## CHCCHCCH/Ru(0001)
RPBE//rev-vdW-DF2 results
remark: the same calculation in rev-vdW-DF2 missed its lab check
formation energy (against CH4(g) and H2(g)): 6.33 eV

## amorphous In-Ga oxide (In:Ga = 2:1), Ga atom (bonded to 4 O; 3.78 Å from the defect) at an O vacancy holding one H (charge -1; as H on metal; the missing O was bonded to 3 In and 1 Ga; nearest metals In at 1.7 Å, Ga at 2.2 Å, In at 2.2 Å, Ga at 2.5 Å and Ga at 3.5 Å)
HSE06 on r2SCAN geometries results
remark: such values missed their lab check; a learned potential made the glass; metals trap two of the electrons, and in HSE06 such forms are almost never as stable as charge +1
quadrupole coupling C_Q of ⁷¹Ga: 18.1 MHz

## YPdGa$_2$ (Cmcm), r2SCAN-optimized geometry with lattice parameters a < c < b
GGA-PBEsol results
mean Fermi velocity: 5.78 ×10⁵ m/s

## gaseous SiCl2(OiPr), name: dichloro(isopropoxo)silicon
ωB97M-V//ωB97X-D3(BJ) results
remark: not checked against measurements
vertical ionization energy: 8.30 eV
adiabatic ionization energy: 6.94 eV
vertical electron affinity: 1.41 eV
adiabatic electron affinity: 2.70 eV
anion vertical detachment energy: 3.59 eV

## SrOs2P2 (I4/mmm), r2SCAN structure
PBEsol + Boltzmann transport with a constant relaxation time results
remark: the same calculation in r2SCAN missed its lab check on Hall coefficients for a constant mean free path
ordinary weak-field Hall coefficient at 295 K (negative if electron-like) (field along a): 3.41 ×10⁻¹⁰ m³/C
ordinary weak-field Hall coefficient at 295 K (negative if electron-like) (field along c): -7.17 ×10⁻¹⁰ m³/C
ordinary weak-field Hall coefficient at 295 K (negative if electron-like) (averaged over directions): -0.116 ×10⁻¹⁰ m³/C

## rutile phase of TiO$_2$, (101) film strained 25% of the way to the lattice of IrO2, space group P21/c, the ideal rutile cell's axes
GGA-PBEsol results
remark: the same calculation in PBEsol on the r2SCAN+rVV10 structure missed its lab check; its symmetry isn't settled
optical permittivity along a: 7.40
optical permittivity along b: 7.34
optical permittivity along c: 8.84

## zinc blende Ga0.75Sc0.25N with La on 12.5% of the cation sites, stress-free, one quasi-random Ga30Sc12La6N48 cell
HSE06 on r2SCAN+rVV10 geometries results
remark: not checked against measurements
highest filled level relative to the wurtzite phase's (aligned at the anions): -0.04 eV
lowest empty level relative to the wurtzite phase's (aligned at the anions): -0.14 eV

## clean (110) surface of tungsten in comparison with amorphous SiO$_2$ bearing 4.1 OH per square nanometer, initial uptake of HfCl4 after the inhibitor trimethoxy(phenyl)silane (100 Pa; a full layer wherever it stays), P$_{prec}$ = 10 Pa
transition-state theory on rev-vdW-DF2//r2SCAN+rVV10 (no better than guessing on published processes) results
remark: this method missed its lab check on sticking probabilities; first steps on ideal surfaces, not a film's selectivity; one patch of a glass that a learned potential made; the limits are for a further step that takes 1 s or no time; the slab has a lower form; this approach missed its lab check on selectivity; uptake on W(110) may be too high
lower limit of log10 of the uptake rate on W(110) over that on SiO2 (350 °C): -0.1
upper limit of log10 of the uptake rate on W(110) over that on SiO2 (350 °C): 1.0

## wurtzite aluminum nitride (P6$_3$mc), complex formed by a vacant nitrogen site and a zinc atom occupying an aluminum lattice site, ground-state structure at each charge state q
r²SCAN results
remark: not checked against measurements
lowest principal value of the elastic dipole (positive if it expands the crystal) (charge +1, Fermi level at the valence band top): 3.0 eV
middle principal value of the elastic dipole (positive if it expands the crystal) (charge +1, Fermi level at the valence band top): 4.3 eV
highest principal value of the elastic dipole (positive if it expands the crystal) (charge +1, Fermi level at the valence band top): 13.0 eV

## rutile GeO2 (P42/mnm), interstitial Mg, in the lowest form on its migration path
GGA-PBEsol results
remark: not checked against measurements
relaxation volume (charge +2, Fermi level at the valence band top): 15.6 Å³
relaxation volume (charge +2, Fermi level at the conduction band bottom): 32.1 Å³

## slab model of the tetragonal ZrO$_2$ (101) surface (P42/nmc, free-standing, 3 cation layers), (a, b, c) = (3.6, 3.6, 5.2) Å for indexing, 2:1 F-for-O exchange on both faces, 4 O replaced per face per 45 Å² cell
r2SCAN+rVV10 results
remark: not checked against measurements; it may have no barrier to the lower form; only metastable
spacing between cation layers 1 and 2 (counted from the surface, mean of both faces): 2.979 Å

## one Ag atom on a suspended 1H-MoS$_2$ monolayer having a single upper-face S vacancy, with 4% biaxial tensile strain
HSE06+rVV10 on r2SCAN+rVV10 geometries results
remark: not checked against measurements; from below, a trap on the path costs more to leave
barrier to pass through the sheet from where it lands (from above): 3.26 eV
barrier to pass through the sheet from where it lands (from below): 2.09 eV

## cassiterite (tin dioxide), oxygen self-interstitial, charge +1, spin 1/2, about C1 symmetry, nucleus: O with 3 Sn at 2.05 to 2.11 Å, 2.63 Å from the atom with the most spin
r2SCAN on HSE06 geometries results
quadrupole coupling eQVzz/h of ¹⁷O: 6.52 MHz
net spin on the atom (in its Voronoi cell): 0.019 electrons

## CH* on Co/Si-terminated CoSi(100) with Si* preadsorbed at 16.2 nm⁻², slab area 1.17 × 10⁻¹⁴ cm² per cell
RPBE//rev-vdW-DF2 results
remark: the same calculation in rev-vdW-DF2 missed its lab check on clean surfaces; the surface itself rearranges; the layer rearranges into a lower form than its reference; the layer is metastable
formation energy (against CH4(g) and H2(g)): 0.32 eV
change in adsorption energy from the clean surface (positive if weaker): -1.39 eV

## reaction MoCp2Cl2* + Al* → MoCp2Cl* + AlCl* on Mo(110)
RPBE//rev-vdW-DF2 results
remark: this method puts whole depositions too far uphill
reaction energy (each species adsorbed separately): -2.62 eV

## a-InGaZnO$_4$ (low density, 5.24 g/cc), O atom (bonded to 1 In and 3 Zn; 3.49 Å from the defect) at an O vacancy holding one H (charge -1; as H on metal; the missing O was bonded to 2 In and 2 Zn; nearest metals In at 1.5 Å, In at 2.1 Å, Zn at 2.5 Å, Zn at 2.6 Å and Ga at 3.9 Å)
r²SCAN results
remark: such values missed their lab check; a learned potential made the glass; metals trap two of the electrons, and in HSE06 such forms are almost never as stable as charge +1
quadrupole coupling C_Q of ¹⁷O: 2.98 MHz
field-gradient asymmetry η: 0.75

## gas-phase dissociative ionization e⁻ + TiCp2Cl → TiCpCl + Cp⁺ + 2 e⁻
ωB97M-V//ωB97X-D3(BJ) results
remark: not checked against measurements
thermochemical threshold energy at 0 K: 11.88 eV

## bare Cu(111), ordered monolayer of the alcohol C8H18O (R-OH → RO* + ½ H2, R = octyl), 5.21 molecules per nm², 2 per cell
rev-vdW-DF2 results
remark: this kind of calculation missed its lab check; such changes were mostly too negative
change in work function on coating: -1.51 eV

## H-atom loss on electron ionization of gaseous GeH$_2$(CO) (products: GeH(CO)⁺ + H + 2 e⁻)
ωB97M-V//ωB97X-D3(BJ) results
remark: not checked against measurements
thermochemical threshold energy at 0 K: 10.32 eV

## bare MgO(100), surface Mg atom (bonded to 5 O; 2.2 Å below the adsorbate-free surface's top heavy atom) beside intact adsorbed SiH2Cl2, coverage 0.71 per nm²
r2SCAN on r2SCAN+rVV10 geometries results
remark: a bond of the surface opens
Bader charge of Mg (ground state): 1.66 e
Bader charge of Mg (with the core hole, counting its charge): 2.26 e

## 5-layer stack of WSe2 in AbA CaC BcB AbA BaB stacking, bottom-up stacking notation, uppercase anions
optB86b-vdW results
remark: not checked against measurements
lattice constant (fixed at the lone layer's): 3.297 Å
interlayer binding energy (per interface): 24.98 meV/Å²
electrostatic potential step (vacuum above minus below): 152.5 mV
out-of-plane 2D polarization (positive upward): 1.350 pC/m

## CCHCHCCHC* dissociation into CCHCHC* and CHC* on Rh(111)
harmonic transition-state theory on r2SCAN+rVV10//rev-vdW-DF2 results
remark: the same calculation in rev-vdW-DF2 missed its lab check on barriers; the slab's lower magnetic state isn't used
log10 of the forward rate constant in s⁻¹ (200 °C): -1.3
log10 of the forward rate constant in s⁻¹ (300 °C): 1.4
log10 of the forward rate constant in s⁻¹ (400 °C): 3.2
log10 of the backward rate constant in s⁻¹ (300 °C, per site at unit coverages): 1.8

## the gas-phase dissociative ionization e⁻ + Ta(NtBu)(NEtMe)3 → Ta(NEtMe)3 + NtBu⁺ (rearranged) + 2 e⁻
r2SCAN-D4//ωB97X-D3(BJ) results
remark: not checked against measurements
thermochemical threshold energy at 0 K: 12.06 eV

## two-atom system of uncharged Tc and Ru in free space, lowest-energy state found, separate α and β spatial orbitals
scalar-relativistic PBE0 results
remark: unlike r2SCAN's
net number of unpaired spins (0.45 Å apart): 3